Crystal & Case & Functional & Remark & C_Q(⁷¹Ga) [MHz] & Asymmetry parameter η of the electric field gradient tensor \\
\hline
amorphous InGaZnO4 & Ga atom (neighbours O at 1.90, 1.94, 2.02 and 2.15 Å; H at 1.56 Å; nearest metal Ga at 2.95 Å; 1.56 Å from the defect) at an O vacancy holding one H (charge -1; as H on metal; the missing O was bonded to 2 Ga and 1 Zn; nearest metals Ga at 1.9 Å, Zn at 2.5 Å, Ga at 2.9 Å, Ga at 3.1 Å and In at 3.6 Å) & r2SCAN meta-GGA & such values missed their lab check; a learned potential made the glass; metals trap two of the electrons, and in HSE06 such forms are almost never as stable as charge +1; includes a lasting rearrangement of the glass & -25.1 & 0.71 \\
amorphous Ga2O3 & Ga atom (bonded to 4 O at 1.81 to 1.86 Å) (the higher in coupling of 2 such), defect-free, quenched sample 4 & r2SCAN meta-GGA & such values missed their lab check; a learned potential made the glass & 9.7 & 0.70 \\